DFT results

| Crystal | Space group | System | Theory | Remark | Result |
|---|---|---|---|---|---|
| amorphous SiO2 with 4.1 OH per nm² | - | reaction O-[C3H9Si]* + MoO2Cl2 → O-MoO2Cl* + [C3H9Si]Cl at a full inhibitor layer of (dimethylamino)trimethylsilane (bound by SiMe3(NMe2) + H* → SiC3H9* + C2H7N; 2.8 per nm²), less one molecule per cell,, 1.45 nm² cell, gas at 10 Pa | transition-state theory on optB88-vdW//r²SCAN+rVV10 | not checked against measurements; one patch of a glass that a learned potential made; the slab has a lower form; with estimated vibrations | log10 of the net rate per site in s⁻¹, ignoring competing reactions (250 °C) -8.9; log10 of the net rate per site in s⁻¹, ignoring competing reactions (400 °C) -7.0; log10 of the net rate per site in s⁻¹, ignoring competing reactions (550 °C) -5.7 |
| polar orthorhombic (Pca21) ZrO2 with Y on 6.25% of the cation sites and compensating vacancies on 1.56% of the O sites, with the dopants filling adjacent cation planes in turn, normal to the polar phase's c axis | - | stress-free, Zr30Y2O63 cell, uniform polarization reversal through the tetragonal structure | r²SCAN+rVV10 | - | spontaneous polarization (half the charge switched along c) 44.8 μC/cm²; mean travel of the anions relative to the cations 0.490 Å; effective charge of an anion over its travel -1.98 e |
| gas-phase dissociation Pt(allyl)2 → Pt(allyl) + allyl | - | - | r²SCAN-D4//ωB97X-D3(BJ) | not checked against measurements | bond dissociation energy at 0 K 3.86 eV |
| zinc-blende InP | F-43m | interstitial O, neutral | DFT (PBEsol) | - | distance from O to P (the nearest P) 1.59 Å; distance from O to In (the nearest In) 2.10 Å; distance from O to In (the 2nd nearest In) 2.91 Å; distance from O to P (the 2nd nearest P) 3.28 Å; distance from O to P (the 3rd nearest P) 3.32 Å |
| NiCl2(10-14) | - | reaction Ni* + en(g) → Ni(en)* (en = ethylenediamine) at a top Ni atom (originally bonded to 5 Cl), 1.44 nm² cell | RPBE//r²SCAN+rVV10 | not checked against measurements | reaction energy of the ligand's uptake -0.98 eV |
| HfZrO4 | Pc | W on Hf's site, net spin 2 μB at charge -2 and 1 μB at charge -3 | DFT (r2SCAN) | one charge is never the lowest (negative U) | mass-weighted displacement ΔQ between the charge states (-2/-3) 7.40 amu^½ Å; largest displacement of an atom between the charge states (-2/-3) 0.41 Å |
| the reaction CH2C(O)CHO* + O* → CH2C(O)CO* + OH* on Cu(111) | - | - | rev-vdW-DF2 | not checked against measurements | reaction energy (each species adsorbed separately) -0.04 eV |
| low-density a-InGaZnO4 (ρ = 5.24 g/cm³) | - | Zn atom (neighbours O at 1.95, 1.95, 2.01 and 2.01 Å; nearest metal Zn at 2.96 Å; 4.18 Å from the defect) at interstitial H (charge 0; as H on metal; nearest metals Zn at 1.8 Å, Ga at 3.1 Å, Zn at 3.2 Å, In at 3.2 Å and In at 3.3 Å) | LAK on r²SCAN geometries | a learned potential made the glass; the isotropic part lacks core polarization; this form is never the stable one in HSE06 | isotropic ⁶⁷Zn hyperfine coupling 2.4 MHz; principal ⁶⁷Zn hyperfine value (smallest in size) 0.3 MHz; principal ⁶⁷Zn hyperfine value (middle in size) 0.5 MHz; principal ⁶⁷Zn hyperfine value (largest in size) 6.4 MHz |
| gaseous In(O)H | - | name: hydridooxoindium | ωB97M-V//ωB97X-D3(BJ) | - | change in the cation's energy on relaxing from the neutral's geometry -0.23 eV |
| diamond cubic Si | Fd-3m | As on Si's site next to Zn on Si's site, charge 0, spin 1/2, about Cs symmetry, nucleus: Si with 4 Si at 2.36 to 2.37 Å, 2.36 Å from the atom with the most spin, mean of 2 alike | hybrid DFT (HSE06) | the isotropic part lacks core polarization | principal ²⁹Si hyperfine value (smallest in size) -3.05 MHz; principal ²⁹Si hyperfine value (middle in size) -4.12 MHz; principal ²⁹Si hyperfine value (largest in size) -19.6 MHz |
| bare α-Al2O3(0001) | - | F atom (bonded to Al of the surface; F-surface Al 1.66 Å) of reacted MoF6 (split into F4Mo (on Al and O) and 2 × F (on Al)), coverage 0.73 per nm² | r²SCAN ΔSCF on r²SCAN+rVV10 geometries | its lab check passed, but had no case like this; other products may be lower | core-level F 1s binding energy (from the vacuum level of the adsorbate-free surface, calibrated to one measured line) 688.90 eV |
| V_Ga in the near-interface region of an amorphous HfO2/amorphous InGa3Zn2O8 heterostructure | - | 3.0 Å from interface 1 on the amorphous InGa3Zn2O8 side | TASK | one site in one model; includes a wider rearrangement of the stack; the same calculation in HSE06 missed its lab check | transition level above valence band of amorphous InGa3Zn2O8 (0/-3) 1.30 eV |
| zinc-blende Si0.5Ge0.5 | - | P-on-Ge substitution neighboring an O interstitial defect, an ordered alloy, charge +1, atom: P with 4 Si at 2.29 to 2.37 Å and 1 O at 2.80 Å, part of the defect | r²SCAN ΔSCF | such values missed their lab check, which had only other elements; one k-point can split like atoms by about 0.3 eV | core-level P 2p binding-energy shift (relative to P on Ge's site at charge +1) -0.22 eV; initial-state part of the P 2p shift (relative to P on Ge's site at charge +1) -0.26 eV; final-state (screening) part of the P 2p shift (relative to P on Ge's site at charge +1) 0.04 eV |
| Gd-substituted wurtzite AlN (16.7% cation-site substitution) | - | (0001) epitaxial film, biaxial strain of -3%, alloy modelled by one Al40Gd8N48 SQS, spatially uniform P reversal passing through hexagonal BN-like layers | DFT-LDA | - | spontaneous polarization (half the charge switched along c) 138.3 μC/cm² |
| solid Zn(C7H9N)2(C5H9OS)2 (C7H9N has SMILES Cc1cncc(C)c1, C5H9OS has SMILES CC(C)(C)C(=O)[S-]) | - | molecular crystal, sp. gr. P-1, Z_prim = 2, one ordered configuration of the disordered crystal | rev-vdW-DF2 | this method missed its lab check on differences between like compounds; this functional's sublimation energies depend on the pseudopotentials | static sublimation energy (no vibrations) 194.7 kJ/mol; sublimation enthalpy at 298 K (estimated as the static energy minus 2RT) 189.7 kJ/mol; energy to separate the crystal into unrelaxed molecules 218.2 kJ/mol; energy change of a free molecule on relaxing from its shape in the crystal -23.5 kJ/mol |
| amorphous InGaZnO_x (In/Ga/Zn molar ratio 2/1/2) | - | Ga atom (bonded to 4 O; 3.50 Å from the defect) at an O vacancy (charge 0; the missing O was bonded to 2 In and 2 Zn; nearest metals Zn at 1.8 Å, In at 1.9 Å, Zn at 2.2 Å, In at 2.5 Å and In at 2.9 Å) | DFT (r2SCAN) | not checked against measurements; a learned potential made the glass; it may ionize in a larger cell; with the core hole its sign may differ | initial-state Ga 1s binding-energy shift (relative to its element's mean in the defect-free film) 0.42 eV; initial-state Ga 1s binding-energy shift (relative to the same atom without the defect) 0.06 eV |
| gaseous Ta(N(CH3)2)Br4 | - | - | ωB97X-D3(BJ) | - | dipole moment 4.64 D |
| tin at the Σ9 (221)[1-10] symmetric tilt grain boundary in bcc molybdenum | - | solute concentration at the boundary of 1 atom/0.89 nm² | DFT (r2SCAN) | not checked against measurements | free-surface segregation energy from a substitutional site in bulk Mo (negative if bound) (solute at its most stable site on either fracture surface) -2.84 eV |
| MoN | Pnma | interstitial Cu diffusion, b < c < a | PBEsol on r²SCAN geometries | not checked against measurements; the perfect host can distort, which makes this less sure | migration barrier (along [010]) 1.80 eV; migration barrier (within the (100) plane) 1.98 eV; migration barrier (in all three dimensions) 2.85 eV; solution energy at the highest saddle (against bulk Cu) 8.19 eV |
| neutral loss of CH on electron ionization of gaseous HCNH (products: NH⁺ + CH + 2 e⁻) | - | parent molecule: iminomethyl radical | B2GP-PLYP-D3(BJ)//ωB97X-D3(BJ) | not checked against measurements; a ground state's spin is unsure | thermochemical threshold energy at 0 K 20.48 eV |
| decomposition step of surface-bound cyclic C(CHC)CHCHCHCH to cyclic C(CHC)CCHCHCH plus adsorbed H on Ru(0001) | - | - | rev-vdW-DF2 | not checked against measurements | reaction energy (each species adsorbed separately) 0.57 eV |
| amorphous In-Ga-Zn oxide (In:Ga:Zn = 2:1:1) | - | O atom (neighbours Zn at 2.03 Å (which has 3 O), Zn at 2.04 Å (4 O), In at 2.19 Å (5 O), In at 2.23 Å (6 O); 2.52 Å from the defect) at interstitial H (charge -1; as H on metal; nearest metals Zn at 1.7 Å, In at 2.0 Å, Ga at 2.7 Å, In at 3.2 Å and In at 3.3 Å) | LAK on r²SCAN geometries | such values missed their lab check; a learned potential made the glass; usually not the lowest form at this charge | quadrupole coupling C_Q of ¹⁷O 1.69 MHz; field-gradient asymmetry η 0.57 |
| reaction NH* + O* → OH* + N* on Si-terminated ZrSi2(021) (axes c < a < b) | - | - | optB88-vdW//rev-vdW-DF2 | not checked against measurements | reaction energy (each species adsorbed separately) 0.75 eV |
| gas-phase abstraction reaction of SiHCl3 with CH3 to give SiHCl2 and CH3Cl | - | - | ωB97M-V//ωB97X-D3(BJ) | - | reaction enthalpy at 298 K 113.6 kJ/mol; Gibbs energy of reaction at 100 °C and 1 bar 105.8 kJ/mol; Gibbs energy of reaction at 200 °C and 1 bar 104.1 kJ/mol; Gibbs energy of reaction at 300 °C and 1 bar 102.8 kJ/mol; Gibbs energy of reaction at 400 °C and 1 bar 101.6 kJ/mol |